First-principles data

Within r2SCAN meta-GGA, Hf4AlSnN2 [P-6m2] is found to have a reflectivity at 450 nm of 54 %, a reflectivity at 550 nm of 49 %, a reflectivity at 633 nm of 50 % and a reflectivity at 650 nm of 51 %.

Within r2SCAN meta-GGA, Pd$_8$SbTe$_2$ [#12] is found to have a reflectivity at 450 nm of 48 %, a reflectivity at 550 nm of 57 %, a reflectivity at 633 nm of 57 % and a reflectivity at 650 nm of 58 %.